Computed values

| Crystal | Case | Functional | Remark | Log10 of the equilibrium fractional coverage by the intact molecule, ignoring reactions (250 °C) |
|---|---|---|---|---|
| non-crystalline SiO2 with 4.1 surface OH groups per square nanometer | tetrakis(ethylmethylamido)hafnium adsorbed on a full inhibitor layer of acetic acid (bound by AcOH + OH* → C2H3O2* + H2O; 3.4 per nm²), less one molecule per cell,, lateral cell area 1.45 nm², under 10 Pa of gas | transition-state theory on ωB97M-V//r2SCAN+rVV10 | not checked against measurements; one patch of a glass that a learned potential made; the slab has a lower form; with estimated vibrations | -12.1 |